monoclinic hafnium oxide, Se-on-O substitution (Se_O), O site in a shell of 3 Hf, mean radius 2.08 Å, charge states 0 and -1 with net moments of 0 μB and 1 μB respectively
functional: hybrid DFT (HSE06)
remark: from an extrapolated curve; such values missed their lab check
E_rel (q = -1, from the q = 0 geometry): 0.71 eV
SHR in charge state -1, from the geometry of charge state 0: 20